According to r2SCAN meta-GGA, Fe1 Pt14 V1 (P4/mmm, No. 123) has a saturation magnetisation μ_0M_s of 0.31 T and a degree of spin polarisation at the Fermi energy of 4 %.
According to r2SCAN meta-GGA, Co7 La3 Pt2 (R-3m, No. 166) has a saturation magnetisation μ_0M_s of 0.10 T and a degree of spin polarisation at the Fermi energy of -19 %.
According to r2SCAN meta-GGA, Cr2 Mg1 Se4 (Fd-3m, No. 227) has a saturation magnetisation μ_0M_s of 0.45 T.
According to r2SCAN meta-GGA, Ge4 Ni15 Pd1 (P4/mmm, No. 123) has a saturation magnetisation μ_0M_s of 0.22 T and a degree of spin polarisation at the Fermi energy of -66 %.
According to r²SCAN+rVV10, K3 Pa1 S8 Y3 (R-3m, No. 166) has a saturation magnetisation μ_0M_s of 0.028 T.
According to r2SCAN meta-GGA, Mn2TiSi (Fm-3m) has a saturation magnetisation μ_0M_s of 0.49 T and a degree of spin polarisation at the Fermi energy of -100 %.
According to r2SCAN meta-GGA, Fe1 Pt5 (C2/m, No. 12) has a saturation magnetisation μ_0M_s of 0.67 T and a degree of spin polarisation at the Fermi energy of -21 %.
At the r²SCAN+U level, Cl2 Cs2 F4 U1 (C2/m, No. 12) shows a saturation magnetisation μ_0M_s of 0.095 T.
At the r2SCAN meta-GGA level, Np1 O6 Pt1 Rb2 (I4/mmm, No. 139) shows a saturation magnetisation μ_0M_s of 0.069 T and a degree of spin polarisation at the Fermi energy of -86 %.
According to r²SCAN+rVV10, Mn2 Te6 Tl2 V1 (C2/m, No. 12) has a saturation magnetisation μ_0M_s of 0.33 T and a degree of spin polarisation at the Fermi energy of 82 %.
According to r²SCAN+U, Bi2MnPd3O8 (P-1) has a saturation magnetisation μ_0M_s of 0.23 T and a degree of spin polarisation at the Fermi energy of 64 %.
According to r²SCAN+U, Co1 Ge1 O6 Ru1 (P-31c, No. 163) has a saturation magnetisation μ_0M_s of 0.13 T and a degree of spin polarisation at the Fermi energy of -100 %.
According to r²SCAN+rVV10, Ta2MoSe4S2 (P3m1) has a saturation magnetisation μ_0M_s of 0.095 T and a degree of spin polarisation at the Fermi energy of -23 %.
According to r2SCAN meta-GGA, Co4PdPt5 (P4/mmm) has a saturation magnetisation μ_0M_s of 0.89 T and a degree of spin polarisation at the Fermi energy of -55 %.
According to r2SCAN meta-GGA, Co2 Fe1 Ni9 (P4/mmm, No. 123) has a saturation magnetisation μ_0M_s of 1.24 T and a degree of spin polarisation at the Fermi energy of -69 %.
At the r2SCAN meta-GGA level, Cu1 Na4 O6 Te1 (C2/c, No. 15) shows a saturation magnetisation μ_0M_s of 0.082 T.
According to r2SCAN meta-GGA, double perovskite Ba2EuNbO6 (Fm-3m, No. 225) has a saturation magnetisation μ_0M_s of 0.45 T.
At the r²SCAN+rVV10 level, Ag1 Cl2 F6 Os1 (Cmmm, No. 65) shows a saturation magnetisation μ_0M_s of 0.18 T.
At the r2SCAN meta-GGA level, C2 Gd1 Li1 O6 (C2/c, No. 15) shows a saturation magnetisation μ_0M_s of 0.78 T.
According to r2SCAN meta-GGA, Cr1 H1 S2 (Pnma, No. 62) has a saturation magnetisation μ_0M_s of 0.58 T.
According to r²SCAN+U, Cu6 Mn1 O8 (Fm-3m, No. 225) has a saturation magnetisation μ_0M_s of 0.14 T and a degree of spin polarisation at the Fermi energy of -5 %.
At the r2SCAN meta-GGA level, Ce1 P2 Ru2 (I4/mmm, No. 139) shows a saturation magnetisation μ_0M_s of 0.094 T and a degree of spin polarisation at the Fermi energy of 30 %.
At the r²SCAN+U level, Sr3YFe2O9 (P-3m1) shows a saturation magnetisation μ_0M_s of 0.43 T and a degree of spin polarisation at the Fermi energy of 100 %.
At the r²SCAN+rVV10 level, Br6 Cs1 In2 Np1 (R3, No. 146) shows a saturation magnetisation μ_0M_s of 0.12 T.